Within ωB97M-V//ωB97X-D3(BJ), the gas-phase abstraction Ru(CH3)Cp(CO)2 + Cl → Ru(CH2)Cp(CO)2 + HCl (remark: this method missed its lab check on transition metals' reaction enthalpies) is found to have a ΔH_r(T = 298 K) of -15.3 kJ mol⁻¹, a reaction Gibbs free energy (T = 100 °C, p = 1 bar) of -29.5 kJ mol⁻¹, a reaction Gibbs free energy (T = 200 °C, p = 1 bar) of -33.5 kJ mol⁻¹, a reaction Gibbs free energy (T = 300 °C, p = 1 bar) of -37.5 kJ mol⁻¹ and a reaction Gibbs free energy (T = 400 °C, p = 1 bar) of -41.6 kJ mol⁻¹.